## BaSr3Zr4Se12 in Pm
r2SCAN meta-GGA results
lattice thermal conductivity in its best direction at 300 K by the Boltzmann equation in r2SCAN: 2.42 W/(m K)

## Sc$_{6}$WO$_{12}$ in R$\bar{3}$
evGW0 from r2SCAN results
least direct gap by evGW0: 5.42 eV

## YCuS$_{2}$(0001) slab in P6$_{3}$/mmc
r2SCAN meta-GGA results
surface energy: 0.19 J/m2

## Mo2O3 in R-3c, temperature: 300
Boltzmann equation in the hybrid HSE06 results
remark: without scattering by electrons
mean lattice thermal conductivity at 300 K by the Boltzmann equation in HSE06: 48.31 W/(m K)
lattice thermal conductivity in its worst direction at 300 K by the Boltzmann equation in HSE06: 42.82 W/(m K)
ratio of the best direction's lattice thermal conductivity to the worst's at 300 K by the Boltzmann equation in HSE06: 1.38